DFT results

1. the reaction Ti(N(CH3)2)2(NH2)Cl* → Ti(N(CH3)2)2(HCl)(NH)* on N/Ti-terminated TiN(100): rev-vdW-DF2 r(N···H) of the scissile bond in the transition structure 2.90 angstrom, length of the forming Cl-H bond in the transition state 1.30 angstrom, abs(ν_imag) at the TS, rigid slab 207 cm-1, Q_ads^TS (Bader, net) -0.38 e, ΔZPE‡ (forward) -0.23 eV
2. reaction Mo((CH3)3CNH)(NH2)* → Mo((CH3)3CNH2)(NH)* on Mo/N-terminated β-Mo2N(001): rev-vdW-DF2 r(N···H) of the scissile bond in the transition structure 1.32 angstrom, length of the forming N-H bond in the transition state 1.34 angstrom, abs(ν_imag) at the TS, rigid slab 1519 cm-1, Q_ads^TS (Bader, net) -0.26 e, ΔZPE‡ (forward) -0.16 eV